Q: What does HSE06 hybrid DFT give for the Sc_La defect in A-lanthanum oxide (lowest-energy configuration for each charge state) (remark: not checked against measurements)?
A: The ΔV_rel (q = -1, EF = EV) is -2.3 Å3 and the defect relaxation volume in charge state -1 at EF = E_CBM is -3.1 Å3.

Task: estimate the HSE06 hybrid DFT result for the Cr_Ga defect in IGZO (P2/m) (no cation disorder, lowest-energy defect geometry at each charge) (remark: not checked against measurements).
Answer: ΔV_rel (q = +1, EF = EV) 0.7 Å3 and defect relaxation volume in charge state +1 at EF = E_CBM 4.4 Å3